Simulation summary

compound  system  theory  minimum H-Rh internuclear distance [Å]  Bader charge of the H solute [e]  Δδn (normal expansion, relative to clean GB) [Å]
H at the Σ = 9 (221)[1-10] symmetric tilt grain boundary in fcc Rh  solute in interstitial positions, 4.62 per nm² of boundary area  r2SCAN meta-GGA  1.83  -0.10  0.08